Simulation summary

Within DFT-HSE06, Na₄Si₃B₃O₁₂I (P4̄3n) is found to have a computed E_gap of 6.3 eV.

Within PET-MAD, on structures that it relaxed and DFT didn't, a (0001)-oriented Zr₂NS surface (P6₃/mmc) (remark: on (0001)) is found to have a dissociative adsorption barrier of gas-phase H₂ (MLIP, on MLIP-relaxed structures) of 0.00 eV.

Zr₈ON₈ (R3m) was studied in DFT-r2SCAN, where its formation enthalpy equals -2.0 eV/atom.

Ti₆C₅O (P4/mmm) was studied in DFT-PBEsol, where its V/N equals 10 A^3/atom.

Within DFT (LDA), the (001) surface of V2Re (I4/mmm) is found to have a work function Φ of 4.2 eV.

Within DFT-r2SCAN, YThGe2 (Cmcm) is found to have a V/N of 26 A^3/atom.

Within DFT-r2SCAN, Ni₂MnGa intermetallic (I4/mmm) is found to have a V/N of 12 A^3/atom.

a (001)-oriented OsSi₂P₄ surface (Cm) was studied in DFT-r2SCAN (remark: may be polar), where its E_surf equals 1.4 J/m2.